First-principles data

* 4H-SiC, Ca at the Si position (Ca_{Si}), 4H structure, k site of the Si sublattice, defect charge -2, phonon-carrier scattering excluded, isotropic average: HSE06 (partly with r²SCAN force constants) + T-matrix and Boltzmann transport (remark: the same calculation in r2SCAN missed its lab check on dopants that give free carriers; the defect's scattering is probably a little low; from a small supercell, whose images affect the defect strongly) threshold defect concentration (lowering the lattice thermal conductivity at 300 K by 10%) 1.9e+18 cm⁻³, threshold defect concentration (lowering the lattice thermal conductivity at 300 K by 50%) 5.3e+19 cm⁻³
* periclase (MgO), P in an interstitial position (P_{i}), q = +3, without phonon-carrier scattering: PBEsol (partly with r²SCAN force constants) + T-matrix and Boltzmann transport (remark: the same calculation in r2SCAN missed its lab check on dopants that give free carriers; the defect's scattering is probably a little low) threshold defect concentration (lowering the lattice thermal conductivity at 300 K by 10%) 1e+19 cm⁻³, threshold defect concentration (lowering the lattice thermal conductivity at 300 K by 50%) 1.3e+20 cm⁻³
* cubic BAs in F-43m, N on As's site, neutral: PBEsol (partly with r²SCAN force constants) + T-matrix and Boltzmann transport (remark: the same calculation in r2SCAN missed its lab check) threshold defect concentration (lowering the lattice thermal conductivity at 300 K by 10%) 8.8e+17 cm⁻³, threshold defect concentration (lowering the lattice thermal conductivity at 300 K by 50%) 1e+19 cm⁻³
* zinc-blende InP, As at the P position (As_{P}), uncharged: r²SCAN + T-matrix and Boltzmann transport (remark: this method missed its lab check) threshold defect concentration (lowering the lattice thermal conductivity at 300 K by 10%) 1.4e+19 cm⁻³, threshold defect concentration (lowering the lattice thermal conductivity at 300 K by 50%) 2.8e+20 cm⁻³